Calculated properties

crystal & space group & case & theory & result \\
\hline
(001) Mn2Pd3Au6 surface & C2/m, monoclinic & thickness t = 9.8 Å & DFT (r2SCAN) & electronic density of states near the Fermi level (within about 0.2 eV) 0.289 states/eV per atom; DOS spin polarization near E_F -5.45 %; largest atomic spin magnetic moment 4.318 Bohr magnetons \\
Pt2PdSe6 & P-31m, trigonal & - & DFT (LDA) & electronic density of states near the Fermi level (within about 0.2 eV) 0.289 states/eV per atom \\